Simulation summary

PBEsol+D3(BJ) run on SrPbP (P-6m2), at 4 GPa finished: D(E) averaged from about 0.2 eV below to about 0.2 eV above EF = 0.376 states/eV per atom, Fermi velocity averaged over the Fermi surface = 6.283 10⁵ m/s
r²SCAN run on Sc3C2Br (P-3m1) (remark: without LO-TO splitting) finished: highest Γ-point phonon frequency = 614 cm⁻¹
r²SCAN run on Nb2O10TaV (Pm), uniaxial strain ∥ [010]: +1% finished: distance from V to its farthest first-shell neighbor = 2.014 angstrom, mean transverse normal strain = -0.291 %
SCAN run on ordered SnS0.25Te1.75 (P3m1) (remark: doubtful: it includes the strain energy of another functional's geometry) finished: formation energy per atom = 0.00 eV/atom
SCAN run on AlBN2 (P3m1), -1.6% biaxial strain in the (0001) plane finished: average volume per atom = 8.0 Å3/atom
MACE-MPA-0 (machine-learned potential) run on O6PbSnTi2 (P4mm) (remark: doubtful: it relaxed to a cell whose proportions differ from the given one's by over 8%) finished: GH = 37.89 GPa, Hill-averaged Young's modulus = 95.83 GPa, single-crystal elastic constant C11 = 191.8 GPa, single-crystal elastic constant C12 = 35.51 GPa, single-crystal elastic constant C13 = 34.86 GPa, single-crystal elastic constant C33 = 74.83 GPa
GGA-PBEsol run on GePd (I-4m2) finished: calculated band gap = 0.00 eV
PET-OMat-S (machine-learned potential) run on ordered HgS0.5Se0.5 (Pmn21) finished: relative energy vs. Cm ordering = -0.573 meV per atom
GGA-PBE run on ordered Ba0.5Ca0.5Mg2P2 (P2/m) finished: calculated band gap = 1.21 eV
r2SCAN+D3(BJ) run on LaAg2 (P6/mmm) finished: D(E) averaged from about 0.2 eV below to about 0.2 eV above EF = 0.831 states/eV per atom, Fermi velocity averaged over the Fermi surface = 4.443 10⁵ m/s
PBE+U run on Ba2CaO8V2 (R-3m) finished: maximum local spin moment = 0.000 μB
GGA-PBEsol run on fcc Al, (001)-plane biaxial strain: -1% finished: mass density = 2.813 g/cc, average nearest-neighbor distance = 2.810 angstrom, min. Al–1NN distance = 2.810 angstrom, distance from Al to its farthest first-shell neighbor = 2.831 angstrom, lattice strain perpendicular to the (001) planes = 0.469 %; vs experiment: unstrained Al (Fm-3m): density = 2.7 g/cm³ (cast)